First-principles data

Compound & Symmetry & Theory & net spin moment [μB per atom] \\
\hline
monoclinic CsMo$_{6}$O$_{16}$F$_{5}$ & C2 & HSE06+D3 & 0.00 \\
Ba2Ca2Cu2Ga2O6SeS & P21/m & HSE06+D3 & 0.00 \\